Calculated properties

r2SCAN+rVV10 gives the reaction Sb(CH3)3(g) → Sb(CH3)2* + CH3* (dissociative adsorption) at the two atoms of one dimer (bare As and bare As) on clean InAs(001)(2×4)-β2 (dimer of the uppermost layer, lateral cell area of 2.96 nm²) (remark: this method missed its lab check on barriers; a higher saddle may lie on the way; the saddle covers only part of the step) an energy of the transition state above the separated reactants of 1.52 eV.
r2SCAN+rVV10 predicts that the reaction Si-O + NH3 → Si-NH2 + H-O of one molecule with one Si-O bond in densified vitreous SiO₂ (one typical bond, r = 1.61 Å, θ(Si–O–Si) = 148°, nearest neighbors of attacked Si: 4 O, of leaving O: 2 Si) (remark: barely checked against measurements; the glass is a bond-switching model; probably about 0.2 eV too low, to judge by coupled cluster on molecules; a higher saddle may lie on the way) has a barrier height ΔE‡ relative to the infinitely separated molecule and glass of 2.33 eV and a transition-state energy above the molecule's lowest state beside the bond of 2.52 eV.
rev-vdW-DF2 on r2SCAN+rVV10 geometries predicts that the reaction Si-H + HBr → Si-Br + H2 of one molecule with one Si-H bond in Si-rich a-SiN:H with 13 at.% H (Si₅₂N₅₆H₁₆ model) (1.48 Å bond taken as typical, attacked Si (1 H, 2 N, 1 Si), leaving H (1 Si)) (remark: barely checked against measurements; the glass is a bond-switching model; probably about 0.2 eV too low, to judge by coupled cluster on molecules; the highest of 3 saddles; a higher saddle may lie on the way) has a barrier height ΔE‡ relative to the infinitely separated molecule and glass of 1.76 eV.
rev-vdW-DF2//r2SCAN+rVV10 predicts that the etch step (*N)SiF3 + Cl(g) → *N• + SiClF3(g) (Cl• breaking the last Si-N back bond, from the Si side; once the site has reacted with 2 HF) on β-Si₃N₄(0001) surface terminated with 6.0 F and 6.0 NH per nm² (1.50 nm^2 surface supercell) (remark: r2SCAN+rVV10 missed its lab check on barriers; semilocal DFT tends to lower or remove radicals' barriers; without the halogen atom's spin-orbit coupling) has a ΔE_TS (relative to the separated reactants) of -0.11 eV.